Computed values

Task: estimate the DFT-HSE06 result for a neutral vacant Ta site in TaKN₂ in I4̄2d, #122 (32-atom host supercell, chemical potentials taken from the elemental phases) (remark: doubtful: it includes the strain energy of another functional's geometry).
Answer: defect formation energy 14.6 eV

Task: estimate the DFT-r2SCAN result for a Pb dopant on a Ge site in Cd₂BaLi₂Ge₂ in R3̄m, #166 (1 of 8 replaced).
Answer: density of states within about 0.4 eV of the Fermi level 0.222 states/eV per atom

Task: estimate the DFT-PBEsol result for neutral O at an interstitial site in Al₅InP₂As₄ in Pm, #6 (24-atom host supercell, chemical potentials taken from the elemental phases).
Answer: defect formation energy -2.1 eV

Q: What does DFT (LDA) give for a free-standing 2D crystal of Ge₃S₂Se₄ (remark: doubtful: the result may owe much to the strain of another method's geometry)?
A: The work function is 5.8 eV.

Task: estimate the BEEF-vdW result for Ru₂CsAsP in Cmcm, #63.
Answer: volume 25 Å³/atom

Q: What does DFT (LDA) give for a neutral La vacancy in LaSc2Zn in P4/mmm (32-atom cell)?
A: The density of states within about 0.4 eV of the Fermi level is 1.295 states/eV per atom.

Q: What does DFT-HSE06 give for a (100)-oriented AlB₅N₆ surface in C2, #5 (film thickness 11.9 Å)?
A: The electron affinity is 4.3 eV.

Q: What does DFT-r2SCAN give for a neutral H self-interstitial in CoMgK₂H₆ in P3̄, #147 (30-atom supercell)?
A: The largest shift of a host atom is 0.788 Å.

Q: What does DFT-r2SCAN give for a (101̄0)-oriented Ag₂RhMg₃ surface in P3̄m1, #164 (film thickness 3.9 Å)?
A: The surface energy is 1.1 J/m2.

Task: estimate the DFT-r2SCAN result for HgSb₂S₂Cl₂ in C2/m, #12.
Answer: transverse speed of sound in a polycrystal 1.164 km/s and elastic Debye temperature 126.7 K

Task: estimate the HSE06+D3(BJ) result for SiGe₃S₄ in Cm, #8.
Answer: volume 23 Å³/atom

Task: estimate the DFT-r2SCAN result for an As dopant on a P site in CoTa₄P in I422, #97 (1 of 4 replaced).
Answer: density of states within about 0.4 eV of the Fermi level 0.568 states/eV per atom

Q: What does N12 give for a (311)-oriented silicon surface (H-capped slab of thickness 16.4 Å)?
A: The calculated smallest direct gap is 1.278 eV.
Experimentally, bulk Si (Fd-3m) has a smallest direct gap of 3.4 eV (298 K, at Γ).

Task: estimate the rev-vdW-DF2 result for a P dopant on a S site (site 4 of 5) in TaHf₂S₅Te in P3m1, #156 (1 of 20 replaced).
Answer: density of states within about 0.4 eV of the Fermi level 0.380 states/eV per atom

Task: estimate the DFT-PBEsol result for a Nb dopant on a La site in lanthanum tantalate in Cmc2₁, #36 (1 of 4 replaced).
Answer: lattice constant a 3.810 Å, lattice constant b 14.90 Å, lattice constant c 5.474 Å, mean distance from the doped site to its 9 nearest neighbours 2.491 Å and change in volume per atom -4.056 %

Task: estimate the HISS result for a free-standing 2D crystal of CoO₈Cl₂ in R3̄, #148 (number of layers: 2).
Answer: ionization energy 10.4 eV